DFT results

Within MS2, intermetallic ZrNb2V3Ir2 [C2] is found to have a density of states within about 0.4 eV of the Fermi level of 0.776 states/eV per atom.